{"formula": "bare (110) face of tungsten", "case": "reaction Mo(PhEt)2 → C16H19Mo* + H* (by C-H scission; Mo(PhEt)2 = bis(ethylbenzene)molybdenum) at a full inhibitor layer of aniline (bound by aniline → C6H6N* + ½ H2; 2.7 per nm²), supercell area of 1.48 nm²", "xc": "r2SCAN+rVV10", "reacting C-H distance at the transition state [Å]": 1.40, "reacting H-W distance at the transition state [Å]": 2.68, "reacting C-W distance at the transition state [Å]": 2.49}
{"formula": "amorphous SiO2 with 4.1 OH per nm²", "case": "reaction O-H* + Co(iPr-amd)2 → O-Co(iPr-amd)* + HiPr-amd (Co(iPr-amd)2 = bis(N,N'-diisopropylacetamidinato)cobalt) at a full inhibitor layer of (dimethylamino)trimethylsilane (bound by SiMe3(NMe2) + H* → SiC3H9* + C2H7N; 2.8 per nm²), 1.45 nm² cell, gas at 10 Pa", "xc": "transition-state theory on ωB97M-V//r2SCAN+rVV10", "remark": "not checked against measurements; a higher saddle may lie on the way; from a constrained structure, not a true saddle; one patch of a glass that a learned potential made; the slab has a lower form; the true top may be higher; with estimated vibrations", "log10 of the site-normalized net reaction rate in s⁻¹ at 150 °C, with competing channels neglected": -22.8, "log10 of the site-normalized net reaction rate in s⁻¹ at 250 °C, with competing channels neglected": -19.8, "log10 of the site-normalized net reaction rate in s⁻¹ at 350 °C, with competing channels neglected": -17.7}
{"formula": "amorphous Al2O3 with 7.2 F per nm²", "case": "bis(ethylbenzene)molybdenum adsorbed, 2.22 nm² cell", "xc": "transition-state theory on r2SCAN+rVV10", "remark": "not checked against measurements; a structure isn't fully relaxed; one patch of a glass that a learned potential made; the slab has a lower form", "molecular desorption activation energy from the local Arrhenius slope at 250 °C [eV]": 1.17, "log10(A_des / s⁻¹) for molecular desorption at 250 °C": 18.3, "base-10 logarithm of the rate constant for desorption of the intact molecule in s⁻¹ at 150 °C": 4.3, "base-10 logarithm of the rate constant for desorption of the intact molecule in s⁻¹ at 250 °C": 7.0, "base-10 logarithm of the rate constant for desorption of the intact molecule in s⁻¹ at 350 °C": 8.8, "base-10 logarithm of the rate constant for desorption of the intact molecule in s⁻¹ at 450 °C": 10.1}
{"formula": "a-HfO2 (6.7 OH/nm²)", "case": "reaction O-[C3H9Si]* + InCp → O-In* + [C3H9Si]C5H5 (InCp = (cyclopentadienyl)indium) at a full inhibitor layer of (dimethylamino)trimethylsilane (bound by SiMe3(NMe2) + H* → SiC3H9* + C2H7N; 2.5 per nm²), less one molecule per cell,, supercell area of 1.19 nm²", "xc": "r2SCAN+rVV10", "remark": "one patch of a glass that a learned potential made", "qB(reacting O, TS) from Bader charge analysis [e]": -1.40, "qB(reacting Si, TS) from Bader charge analysis [e]": 2.92, "qB(reacting In, TS) from Bader charge analysis [e]": 0.76, "qB(reacting C, TS) from Bader charge analysis [e]": -0.48}
{"formula": "native-oxide model for ruthenium consisting of a disordered RuO2 layer on Ru(0001) with 3.8 OH per square nanometre", "case": "reaction O-H* + Ru(EtCp)2 → O-Ru(EtCp)* + EtCpH (Ru(EtCp)2 = bis(ethylcyclopentadienyl)ruthenium) at a full inhibitor layer of acetylacetone (enol) (bound by Hacac + OH* → C5H7O2* + H2O; 2.5 per nm²), supercell area of 1.57 nm²", "xc": "optB88-vdW//r2SCAN+rVV10", "remark": "not checked against measurements; its electronic state is in doubt; one patch of a glass that a learned potential made", "transition-state energy relative to the separated reactants [eV]": 1.93, "ETS − EIS, with the adsorbed state as initial state (IS) [eV]": 3.54, "ETS(inhibited) − ETS(uninhibited), each at its best site [eV]": 1.84, "reaction energy from the separated reactants to the adsorbed products [eV]": 1.38, "reaction energy between isolated reactants and isolated products [eV]": 1.02}
{"formula": "β-Si3N4(0001) terminated with 6.0 Cl/nm² and 6.0 NH/nm²", "case": "reaction MoCl5 → MoCl4(Cl)* + Cl* (in which the surface's Si-Cl bond parts, with what it took from the surface in brackets), surface cell area 1.50 nm², p = 10 Pa", "xc": "transition-state theory on optB88-vdW//r2SCAN+rVV10", "remark": "r2SCAN+rVV10 missed its lab check on sticking probabilities", "Arrhenius activation energy at 250 °C, relative to the adsorbed state [eV]": 1.70, "log10 of the forward rate constant from the adsorbed state (s⁻¹) at 250 °C": -4.6, "log10 of the backward rate constant (s⁻¹) at 250 °C": -4.3, "log10 of the reaction probability per surface collision at 250 °C": -17.5}
{"formula": "hexagonal La2O3(0001) surface with a hydroxyl density of 10.0 OH/nm²", "case": "tricarbonyl(trimethylenemethane)ruthenium adsorbed, supercell area of 1.20 nm²", "xc": "transition-state theory on r2SCAN+rVV10", "remark": "not checked against measurements; includes a rearrangement of the surface; the slab has a lower form; the surface has many forms, and lower ones may exist", "molecular desorption activation energy from the local Arrhenius slope at 250 °C [eV]": 0.65, "log10(A_des / s⁻¹) for molecular desorption at 250 °C": 17.1, "base-10 logarithm of the rate constant for desorption of the intact molecule in s⁻¹ at 150 °C": 9.4, "base-10 logarithm of the rate constant for desorption of the intact molecule in s⁻¹ at 250 °C": 10.9, "base-10 logarithm of the rate constant for desorption of the intact molecule in s⁻¹ at 350 °C": 11.9, "base-10 logarithm of the rate constant for desorption of the intact molecule in s⁻¹ at 450 °C": 12.6}
{"formula": "bare (0001) face of ruthenium", "case": "reaction [C6H15O3Si]* + HfCp2Me2 → Me* + [C6H15O3Si]Hf(C5H5)2Me* (HfCp2Me2 = bis(cyclopentadienyl)dimethylhafnium) at a full inhibitor layer of trimethoxy(propyl)silane (bound by Si(nPr)(OMe)3 → SiC6H15O3* + ½ H2; 1.9 per nm²), less one molecule per cell,, surface cell area 1.57 nm², p = 10 Pa", "xc": "transition-state theory on r2SCAN+rVV10", "remark": "not checked against measurements; from a constrained structure, not a true saddle; the product can fall back, so it assumes a further step that takes 1 s; with estimated vibrations", "log10 of the site-normalized net reaction rate in s⁻¹ at 150 °C, with competing channels neglected": -12.5, "log10 of the site-normalized net reaction rate in s⁻¹ at 250 °C, with competing channels neglected": -9.8, "log10 of the site-normalized net reaction rate in s⁻¹ at 350 °C, with competing channels neglected": -9.5}
{"formula": "bare TiN(100)", "case": "reaction [C6H6N]* + Si2Cl6 → Cl* + [C6H6N]Si(SiCl3)Cl2 at a full inhibitor layer of aniline (bound by aniline → C6H6N* + ½ H2; 4.5 per nm²), 1.78 nm² cell, gas at 10 Pa", "xc": "transition-state theory on optB88-vdW//r2SCAN+rVV10", "remark": "not checked against measurements; a higher saddle may lie on the way; its electronic state is in doubt; other bonds change too; with estimated vibrations", "log10 of the site-normalized net reaction rate in s⁻¹ at 250 °C, with competing channels neglected": -22.2, "log10 of the site-normalized net reaction rate in s⁻¹ at 400 °C, with competing channels neglected": -17.6, "log10 of the site-normalized net reaction rate in s⁻¹ at 550 °C, with competing channels neglected": -14.6}
{"formula": "bare Cu(111)", "case": "reaction [C4H11O3Si]H* + Ru(EtCp)2 → [C4H11O3Si]Ru(EtCp)* + EtCpH (Ru(EtCp)2 = bis(ethylcyclopentadienyl)ruthenium) at a full inhibitor layer of butyltrihydroxysilane (bound by Si(nBu)(OH)3 → SiC4H11O3* + ½ H2; 5.4 per nm²), 1.48 nm² cell, gas at 10 Pa", "xc": "transition-state theory on r2SCAN+rVV10", "remark": "not checked against measurements; from a constrained structure, not a true saddle; the reference layer relaxed to a lower form; with estimated vibrations", "log10 A (s⁻¹), reaction from the adsorbed state, 250 °C": 13.9, "log10 of the forward rate constant from the adsorbed state (s⁻¹) at 250 °C": -52.1}
{"formula": "bare c-TaN(100) (distorted)", "case": "reaction butanal → C4H7O* + H* (by C-H scission, with the H going to the surface's N), supercell area of 1.54 nm²", "xc": "rev-vdW-DF2//r2SCAN+rVV10", "remark": "r2SCAN+rVV10 missed its lab check on barriers; its electronic state is in doubt; the ideal slab's distortion is peculiar to this cell", "transition-state energy relative to the separated reactants [eV]": -1.11}
{"formula": "bare WC(0001), ending in W", "case": "reaction C4H12NSi* → CH3* + C3H9NSi* at a full inhibitor layer of (dimethylamino)trimethylsilane (bound by SiMe3(NMe2) → SiC4H12N* + CH3*; 1.1 per nm²), 0.88 nm² cell", "xc": "transition-state theory on r2SCAN+rVV10", "remark": "this method missed its lab check on layers' densities and losses; with estimated vibrations", "kB T² d ln k_fwd/dT at 250 °C [eV]": 0.98, "logarithmic forward prefactor log10(νf/s⁻¹) at 250 °C": 13.1, "base-10 logarithm of the forward rate constant in s⁻¹ at 250 °C": 3.6, "log10 of the forward turnover frequency in s⁻¹ at 250 °C, neglecting the reverse reaction": 3.6}
{"formula": "a-InGaZnO4 (6.9 OH/nm²)", "case": "reaction O-H* + Hf(MeCp)2Me(OMe) → O-Hf(MeCp)2Me* + MeOH (Hf(MeCp)2Me(OMe) = methoxo(methyl)bis(methylcyclopentadienyl)hafnium), surface cell area 1.16 nm², p = 10 Pa", "xc": "transition-state theory on HSE06-D3(BJ)//r2SCAN+rVV10", "remark": "not checked against measurements; one patch of a glass that a learned potential made; the slab has a lower form; with estimated vibrations", "Arrhenius activation energy of the gaseous product's desorption step, 250 °C [eV]": 0.97, "base-10 logarithm of the product desorption rate constant in s⁻¹ at 250 °C": 7.8}
{"formula": "amorphous MoO3 with 4.1 OH per nm² (a model of molybdenum's native oxide)", "case": "reaction C4H10O3P* + H2 → BuPO3H2 + H* at a full inhibitor layer of butylphosphonic acid (bound by BuPO3H2 + OH* → PC4H10O3* + H2O; 3.4 per nm²), 1.46 nm² cell", "xc": "HSE06-D3(BJ)//r2SCAN+rVV10", "remark": "r2SCAN+rVV10 missed its lab check on layers' densities and losses; from a constrained structure, not a true saddle; one patch of a glass that a learned potential made; the reference surface relaxed to a lower form", "ETS − EIS, with the adsorbed state as initial state (IS) [eV]": 1.24, "transition-state energy relative to the separated reactants [eV]": 1.16}
{"formula": "Mo(110) surface covered by half a monolayer of oxygen on triply coordinated sites in a (2×1) pattern", "case": "reaction Ru(EtCp)2 → C14H17Ru* + H* (by C-H scission, on the surface's metal atoms; Ru(EtCp)2 = bis(ethylcyclopentadienyl)ruthenium), supercell area of 1.12 nm²", "xc": "r2SCAN+rVV10", "C–H separation at the saddle point for the bond that breaks [Å]": 1.51, "lower bound on the imaginary frequency along the reaction coordinate at the transition state [1/cm]": 1098, "zero-point energy correction to the transition-state energy relative to the separated reactants [eV]": -0.17}
{"formula": "H-terminated 4H-SiC(0001) (one H per surface Si atom)", "case": "reaction Si-H* + Hf(MeCp)2Me(OMe) → Si-Hf(MeCp)2(OMe)* + CH4 (Hf(MeCp)2Me(OMe) = methoxo(methyl)bis(methylcyclopentadienyl)hafnium), surface cell area 0.98 nm², p = 10 Pa", "xc": "transition-state theory on HSE06-D3(BJ)//r2SCAN+rVV10", "remark": "r2SCAN+rVV10 missed its lab check on sticking probabilities; a lower path may exist; on the hexagonally stacked one of this polytype's two terraces", "Arrhenius activation energy at 250 °C, relative to the adsorbed state [eV]": 2.43, "log10 of the forward rate constant from the adsorbed state (s⁻¹) at 250 °C": -11.7, "log10 of the backward rate constant (s⁻¹) at 250 °C": -5.4, "log10 of the reaction probability per surface collision at 250 °C": -22.8}
{"formula": "Si(100)-(2×1), with one NH2 and one H on each dimer, and every NH2 on the same side of the row", "case": "RuO4 adsorbed, 1.18 nm² cell", "xc": "transition-state theory on optB88-vdW//r2SCAN+rVV10", "remark": "not checked against measurements; a lower, reacted state exists; an electron probably moves on adsorption", "molecular desorption activation energy from the local Arrhenius slope at 250 °C [eV]": 0.70, "base-10 logarithm of the rate constant for desorption of the intact molecule in s⁻¹ at 150 °C": 6.3, "base-10 logarithm of the rate constant for desorption of the intact molecule in s⁻¹ at 250 °C": 7.9, "base-10 logarithm of the rate constant for desorption of the intact molecule in s⁻¹ at 350 °C": 9.0, "base-10 logarithm of the rate constant for desorption of the intact molecule in s⁻¹ at 450 °C": 9.7}
{"formula": "wurtzite CoO(0001) with 5.7 bridging OH per nm² (a model of native cobalt oxide)", "case": "reaction C4H12NSi* + H2 → C4H13NSi + H* at a full inhibitor layer of bis(dimethylamino)dimethylsilane (bound by SiMe2(NMe2)2 + H* → SiC4H12N* + C2H7N; 2.8 per nm²), surface cell area 1.40 nm², p = 10 Pa", "xc": "transition-state theory on r2SCAN+rVV10", "remark": "this method missed its lab check on layers' densities and losses; a higher saddle may lie on the way; with estimated vibrations", "log10 of the site-normalized net reaction rate in s⁻¹ at 150 °C, with competing channels neglected": -24.6, "log10 of the site-normalized net reaction rate in s⁻¹ at 250 °C, with competing channels neglected": -19.4, "log10 of the site-normalized net reaction rate in s⁻¹ at 350 °C, with competing channels neglected": -15.8, "log10 of the site-normalized net reaction rate in s⁻¹ at 450 °C, with competing channels neglected": -13.2}
{"formula": "amorphous WO3 with 4.1 OH per nm² (a model of tungsten's native oxide), carrying the product of Ru(PhEt)(Et-chd) → Ru(PhEt)* + Et-chd", "case": "reaction Ru(PhEt)* + H2 → RuH(PhEt)* + H* (with that H on an atom that held the fragment), supercell area of 1.46 nm²", "xc": "r2SCAN+rVV10", "remark": "one patch of a glass that a learned potential made; the precursor's own reaction is doubtful", "H–O separation at the saddle point for the bond that forms [Å]": 2.12, "Ru–H separation at the saddle point for the bond that forms [Å]": 2.51, "transition-state distance of the cleaved H-H bond [Å]": 0.75, "lower bound on the imaginary frequency along the reaction coordinate at the transition state [1/cm]": 170, "zero-point energy correction to the transition-state energy relative to the separated reactants [eV]": 0.07}